Simulation summary

Ga2PAs (space group P3m1); PET-OMAD-S (machine-learned potential); c44 32.90 GPa; ν (Hill average) 0.259; empirically estimated Vickers hardness 6.086 GPa; polycrystalline longitudinal sound velocity 5.097 km s⁻¹; S-wave velocity of the polycrystalline material 2.907 km s⁻¹; elastic Debye temperature θD 346.7 K
RuWSi (space group F-43m); MACE-MPA-0 (machine-learned potential); V/N 16.7 Å3/atom
NbP2 (space group P6/mmm); r²SCAN; electronic density of states near the Fermi level (within about 0.2 eV) 0.643 states/eV per atom; avg. Fermi velocity vF 6.811 10⁵ m/s; direction-averaged Drude plasma frequency 8.733 eV; basal-plane Drude plasma energy ħω_p 8.638 eV; c-axis Drude plasma frequency 8.920 eV; mean ρ0 × λ over crystal directions 5.909 10⁻¹⁶ Ω m²
LaKTe2 (space group R-3m); rSCAN; hole eff. mass (directional harmonic avg.) 0.519 m_e
Au2S (space group Pn-3m), at 2 GPa; HSE06+D3(BJ); theoretical smallest direct gap 2.816 eV
ordered Ge0.125Si0.875 (space group R3m); PBEsol; bulk modulus 91 GPa
AlIn3P4 (space group P-43m); PBEsol; highest zone-center phonon frequency of the computed cell 393.3 cm^-1; mixing energy relative to InP and AlP in the F-43m structure 7.447 meV per atom
delafossite CoPtO2, (0001) plane strained biaxially by +1.5%; PBEsol; V/N 10.3 Å3/atom